With rev-vdW-DF2, we obtain for CH<sub>3</sub>CH<sub>2</sub>O(ads) on CH<sub>2</sub>CHCH<sub>2</sub>-precovered Rh(111) with a CH<sub>2</sub>CHCH<sub>2</sub> areal density of 3.0 × 10^14 cm⁻² (simulation cell of 1.01 nm² in the surface plane) a closest O(ads)–Rh(surf) contact of 2.12 Å, a longest C-H bond length in the adsorbate of 1.12 Å, an intra-adsorbate C–C bond length of 1.51 Å and a r(C–O) within the adsorbate of 1.43 Å.
With B3LYP-D4/C-PCM, we obtain for the third intermediate in the aqueous cleavage of the Si-Si bond of SiF3-Si(SiH3)2GeH3 (a cluster model of SiGe) by OH⁻ (3 further explicit waters, etchant at 1 mol/L, associative path; at this point: with the bond broken and a new group on the center) an interatomic distance r(Si-Si) for the bond to the departing group of 4.216 Å.
Calculations on the reaction MoHCp(CO)3* → MoH(CO)3* + (Cp)* on Mo(110) precovered with 1.7 (Cp) per nm² (simulation cell of 1.75 nm² in the surface plane) with harmonic transition-state theory on rev-vdW-DF2 (remark: this method missed its lab check on clean surfaces' barriers; an adsorbed state may be short-lived; it may split as it lands; only an estimate, as no saddle converged; may be too fast, as any rise to the separated fragments isn't counted) yield a log10(k<sub>f</sub>/s⁻¹) at 200 °C of -17.5, a log10(k<sub>f</sub>/s⁻¹) at 300 °C of -12.3 and a log10(k<sub>f</sub>/s⁻¹) at 400 °C of -8.6.
Calculations on the reaction Al(OiPr)* + F* + iPrOH(g) → Al(OiPr)2* + HF(g) at the added Al atom (originally bonded to 5 F) on α-AlF<sub>3</sub>(01-12) + 1 AlF<sub>3</sub> (lateral cell area of 1.92 nm²) with HSE06-D3(BJ)//r2SCAN+rVV10 (remark: not checked against measurements) yield a reaction energy of the ligand's uptake of -0.10 eV.
With HSE06 on r2SCAN+rVV10 geometries, we obtain for zinc blende Al0.67Sc0.33N with Ca on 8.33% of the cation sites and Ti on 8.33% of the cation sites (stress-free, one quasi-random Al24Sc16Ti4Ca4N48 cell) (remark: this method missed its lab check) a calculated E<sub>g</sub> (counting any defect levels) of 2.93 eV.
With LAK on r2SCAN geometries, we obtain for an O atom (bonded to 2 In and 1 Ga at 1.83 to 2.15 Å) in a-In–Ga–Zn–O with cation ratio In:Ga:Zn = 1:4:1 (pristine, quenched model 8) (remark: such values missed their lab check; a learned potential made the glass) an oxygen-17 quadrupolar coupling C_Q of 4.50 MHz.
With DD-PBE0 on HSE06 geometries, we obtain for a vacancy–N defect pair (VGe–NGe) in diamond-cubic germanium (#227) (at the measured lattice, charge 0, spin 1/2, about Cs symmetry, nucleus: Ge with 4 Ge at 2.45 to 2.46 Å, 4.13 Å from the atom with the most spin) (remark: probably depends on the cell's size; sensitive to the k-mesh; rough, as it's sensitive to the k-mesh; the isotropic part lacks core polarization) an isotropic hyperfine coupling A<sub>iso</sub> of the ⁷³Ge nucleus of -5.55 MHz and a ⁷³Ge axial hyperfine parameter b (defined by A∥ = a + 2b) of -2.07 MHz.
Calculations on a Ge dangling bond backed by two Si and one Ge near the interface of SiO<sub>2</sub> on relaxed Si<sub>0.5</sub>Ge<sub>0.5</sub>(001) (1.4 Å into the Si0.5Ge0.5 from interface 1, total charge 0, reaction: Ge-F + H2O → Ge-OH + HF) with RPBE (remark: one path at one site in one model; not checked against measurements) yield an energy of the initial state with respect to a lone neutral passivated site and a free H<sub>2</sub>O molecule of 0.48 eV, an energy at the top of the reaction barrier, taking the isolated uncharged passivated site plus H<sub>2</sub>O in vacuum as zero of 1.38 eV and a final-state energy relative to the isolated neutral passivated site and gas-phase H<sub>2</sub>O of 0.72 eV.
With r2SCAN+rVV10, we obtain for the reaction Ge(HCOO)2* + HCOOH(g) → Ge(HCOO)3* + H* (on O) at a top Ge atom (originally bonded to 5 O) on bare rutile GeO2(110) (1.43 nm² cell) (remark: not checked against measurements; a state may be metastable; sensitive to the slab's thickness) a reaction energy of the ligand's uptake of -1.05 eV.
With r2SCAN ΔSCF, we obtain for an O atom (neighbours Ga at 1.85 Å (which has 4 O), Ga at 1.87 Å (3 O), Zn at 1.93 Å (4 O); 2.94 Å from the defect) at an O vacancy holding one H (charge -1; as H on metal; the missing O was bonded to 3 Ga; nearest metals Ga at 1.7 Å, Ga at 1.8 Å, Ga at 2.2 Å, Zn at 2.9 Å and Ga at 3.1 Å) in amorphous Ga-Zn-O with Ga:Zn = 2:1 (remark: not checked against measurements; a learned potential made the glass; metals trap two of the electrons; without the cell's charged background, about 0.2 eV higher per unit of positive charge) an O 1s chemical shift in binding energy, referenced to the average of all O sites in the defect-free film of -0.51 eV.
Calculations on one impact of a neutral 15 eV Ar atom on bare W(110) plus 14.2 O/nm² (normally incident, straight-line path 1.43 Å from one O at a height of 1.2 Å above the top and 1.75 Å from a second O at a height of 1.2 Å above the top, T<sub>s</sub> = 0 K, depth positive into the host from its highest atom, negative above) with r2SCAN molecular dynamics (remark: one trajectory, not a mean) yield an E<sub>k</sub>(projectile) at t = 1.3 fs of 15.03 eV, an E<sub>k</sub>(projectile) at t = 8.9 fs of 14.89 eV, an E<sub>k</sub>(projectile) at t = 16.6 fs of 13.67 eV, an E<sub>k</sub>(projectile) at t = 26.2 fs of 8.18 eV, an E<sub>k</sub>(projectile) at t = 43.8 fs of 0.17 eV and an E<sub>k</sub>(projectile) at t = 45.7 fs of 0.22 eV.
Calculations on an isolated slab with 6 metal-atom layers built from bulk ferroelectric Pca21 HfO<sub>2</sub> in the (111) orientation (polar axis along c, 1×2 supercell (90 Å²) with 2 OH⁻ adsorbed on the positive surface and 2 H⁺ on the negative surface, 2 Y substituting for Hf and 1 oxygen vacancy, dopants in the outermost cation layer of the positive polar surface) with PBEsol on r2SCAN+rVV10 geometries (remark: not checked against measurements; sensitive to the arrangement of H) yield a change in vacuum-level discontinuity on dopant incorporation (surface with positive polarization charge minus surface with negative polarization charge) of -0.02 eV.
Calculations on an extra Rh atom in amorphous Ta3N5 (charge +2, Fermi level at mid-gap, mean over cells' lowest sites) with r2SCAN+rVV10 on r2SCAN geometries (remark: not checked against measurements; a learned potential made the glass) yield a solution energy relative to bulk Rh of -0.40 eV and an insertion energy relative to an isolated Rh atom of -6.19 eV.
Calculations on the Sb knock-on in gallium antimonide (#216) (13.1 eV transferred to an atom coordinated to 4 Ga, single event, 144 atoms per cell, 0 K, initial momentum along [0.75 0.4 1], 54° off the direction to a bonded atom, Sb lying 4.1 Å downrange at a lateral offset of 1.4 Å) with r2SCAN molecular dynamics yield an E<sub>kin</sub> of the PKA at 76.83 fs of 3.19 eV, an E<sub>kin</sub> of the PKA at 114.31 fs of 1.13 eV, an E<sub>kin</sub> of the PKA at 172.57 fs of 0.42 eV, an E<sub>kin</sub> of the PKA at 255.07 fs of 0.03 eV, an E<sub>kin</sub> of the PKA at 386.69 fs of 0.09 eV and an E<sub>kin</sub> of the PKA at 574.19 fs of 0.16 eV.
With HSE06 on r2SCAN geometries, we obtain for an O atom (bonded to 2 Ga and 1 Zn; 3.88 Å from the defect) at an O vacancy with one H 3.9 Å away (charge -1; as H on metal; the missing O was bonded to 2 Ga and 2 Zn; the metals nearest to the vacant site are Ga at 1.4 Å, Ga at 1.7 Å, Ga at 2.1 Å, Ga at 3.0 Å and Ga at 3.6 Å) in amorphous Ga-Zn-O with Ga:Zn = 5:1 (remark: such values missed their lab check; a learned potential made the glass; metals trap two of the electrons; the sign means little, as η is near 1) an oxygen-17 quadrupolar coupling C_Q of -4.24 MHz.
Calculations on the recoil ejection of GeHSiF3 from the surface of Si0.5Ge0.5(100)-(2×1), with one H on each dimer atom, then modified (added HF: 3.3 per nm²) (kick along the outward normal to the group GeHSiF3 as a whole, which has 2 Ge-Ge bonds to the surface and whose Ge lies 3.13 Å below the highest atom, 1.22 nm² cell at 0 K, one trajectory after a recoil of 6.279 eV) with r2SCAN molecular dynamics yield a normal component of the GeHSiF<sub>3</sub> kinetic energy after 316.3 fs of 0.23 eV.